{"formula": "unmodified RuAl (110) surface", "case": "ordered monolayer of the carboxylic acid C7H5F9O2 (R-COOH → RCOO* + ½ H2, R = 1H,1H,2H,2H-perfluorohexyl), 3.19 × 10¹⁴ molecules/cm², 2 per cell", "xc": "rev-vdW-DF2", "remark": "this kind of calculation missed its lab check; r2SCAN+rVV10's magnetism here may be an artefact; such changes were mostly too negative", "change in work function after coating (Δφ) [eV]": 0.82}
{"formula": "NH2* → NH* + H* on Al/Cu-terminated θ-CuAl2(101)", "xc": "RPBE//rev-vdW-DF2", "energy barrier for the surface reaction from the adsorbed initial state [eV]": 1.50}
{"formula": "mono-Cl-terminated Si(111), one Cl per top-layer Si", "case": "etch step (*Si)3SiCl + Br(g) → (*Si)2SiBrCl + *Si• (Br• breaking the Si-Si back bond), A = 1.15 nm² per surface cell", "xc": "HSE06-D3(BJ)//r2SCAN+rVV10 with a ωB97M-V cluster correction", "remark": "not checked against measurements; without the halogen atom's spin-orbit coupling", "ΔE_ads before reaction (negative if bound) [eV]": -0.17, "ΔE from the separated reactants to the product [eV]": 0.53}
{"formula": "tetragonal dititanium nitride", "sg": "P4_2/mnm, no. 136", "case": "Zn_N defect", "xc": "r2SCAN", "remark": "not checked against measurements", "defect formation energy of dissolved Zn, chemical potentials set by bulk Zn and N2 [eV]": 7.41}